When ordered PbI0.5BrCl0.5 [Pmc2_1] is calculated with DD-RSH-CAM with spin-orbit coupling, the computed band gap is 3.10 eV.

We ran HSE on CsNb2HO5 [I4_1md] and found that its computed band gap is 4.07 eV.

We ran r²SCAN on CaSiO3 [Cmcm] and found that its computed band gap is 5.38 eV.

We ran HSE on chalcopyrite-type ZnSiP2 and found that its computed band gap is 1.97 eV. In experiments on ZnSiP2 (I-42d), the band gap is 2.08 eV (300 K, pseudodirect, reflectance spectra).